Computed values

crystal  space group  case  theory  result
Cs3VSe4  I-43m  -  a relaxation time of 10 fs in r2SCAN with spin-orbit coupling  power factor S²σ at optimal electron doping at 600 K for a relaxation time of 10 fs 17.8 μW/(cm K²); p-type PF_max (600 K, τ = 10 fs) 13.2 μW/(cm K²)
Sr2IrH5  I4mm, No. 107  temperature: 600, doping: 20  a relaxation time of 10 fs in r2SCAN with spin-orbit coupling  power factor S²σ at optimal electron doping at 600 K for a relaxation time of 10 fs 33.1 μW/(cm K²); p-type PF_max (600 K, τ = 10 fs) 24.2 μW/(cm K²)
SrBeAsH  P3m1  temperature: 600, doping: 20  a relaxation time of 10 fs in r2SCAN with spin-orbit coupling  power factor S²σ at optimal electron doping at 600 K for a relaxation time of 10 fs 41.3 μW/(cm K²); p-type PF_max (600 K, τ = 10 fs) 13.7 μW/(cm K²)
Tl2Pd3S4  Fmmm, No. 69  -  Boltzmann transport at a constant relaxation time (r2SCAN's bands fitted to HSE06's, with spin-orbit coupling)  power factor S²σ at optimal electron doping at 600 K for a relaxation time of 10 fs 44.0 μW/(cm K²); maximum n-type power factor along the best axis at 600 K (τ = 10 fs) 67.7 μW/(cm K²); p-type PF_max (600 K, τ = 10 fs) 15.7 μW/(cm K²); best-axis power factor S²σ at optimal hole doping at 600 K for a relaxation time of 10 fs 20.3 μW/(cm K²); electron transport effective mass at 600 K and a carrier density of 10²¹ cm⁻³ 0.44 m0; thermopower at 600 K for electron doping of 10²¹ cm⁻³ within the constant scattering time approximation -77 μV K⁻¹